Computed values

| compound | space group | case | experiment | method | remark | result |
|---|---|---|---|---|---|---|
| CuTlSe2 | I-42d | - | - | DFT (r2SCAN) | - | elastic constant C44 28.27 GPa; highest zone-centre vibration of the computed cell 190.8 cm⁻¹; Poisson's ratio (Hill average) 0.317; longitudinal speed of sound in a polycrystal 3.252 km/s; transverse speed of sound in a polycrystal 1.682 km/s; elastic Debye temperature 190.0 K |
| C$_3$Ta$_2$Ti$_2$ | R3m | - | - | DFT (r2SCAN) | - | density of states within about 0.2 eV of the Fermi level 0.414 states/eV per atom |
| AlAs$_2$Ga$_2$P | P3m1 | (0001) in-plane biaxial strain of +1.5% | - | PET-OMat-S (machine-learned potential) | - | volume 23 Å³/atom |
| InO$_2$Ti$_4$Zn | P$\bar{6}$m2 | (10$\bar{1}$0) in-plane biaxial strain of -1.2% | - | PBEsol+DMFT | - | theoretical band gap 0.0 eV |
| cubic aluminum antimonide | - | - | band gap = 1.6 eV (300 K) | hybrid DFT (HSE06) | - | theoretical band gap 1.8 eV |
| Ge$_4$TaV | C2/m | - | - | r2SCAN+SOC | - | density of states within about 0.2 eV of the Fermi level 0.332 states/eV per atom |
| HfS$_2$Se$_2$Sn | Cm | uniaxial strain ε = -3% along [001] | - | r2SCAN+D3(BJ) | - | energy relative to the unstrained cell 6.846 meV/atom; uniaxial stress, positive in tension -3.026 GPa |
| Cu$_2$GaInSe$_4$ | I$\bar{4}$ | uniaxial strain ε = -1% along [110] | - | DFT (PBEsol) | without LO-TO splitting | highest zone-center phonon 233 cm-1 |